Formula & System & Theory & Remark & Result \\
\hline
Si(100)-(2×1):H with one H on each dimer atom & etch step (*Ge)2(*SiH)SiH + HCl(g) → (*Ge)2SiHCl + *SiH2 (HCl breaking the Si-Si dimer bond; Ge in place of two of the site's Si neighbours), 1.18 nm² cell & RPBE//r2SCAN+rVV10 & not checked against measurements & adsorption energy before reaction (negative if bound) 0.08 eV; reaction energy (from the separated reactants to the product) -0.46 eV \\
α-cristobalite SiO2(101) with 4.9 single Si-OH groups per nm² & reaction O-SiH2(NHtBu)* + H2O → O-SiH2(OH)* + tBuNH2 (co-reactant's ligand exchange; following O-H* + SiH2(NHtBu)2 → O-SiH2(NHtBu)* + tBuNH2; the grafted Si is bonded to one O of the surface), 1.63 nm² cell & ωB97M-V//r2SCAN+rVV10 with a CCSD(T) cluster correction & not checked against measurements & adsorption energy before reaction (negative if bound) -0.69 eV; reaction energy (from the separated reactants to the separated products) -0.32 eV; reaction energy (from the separated reactants to the adsorbed products, before desorption) -1.11 eV; desorption energy of the gaseous product 0.79 eV \\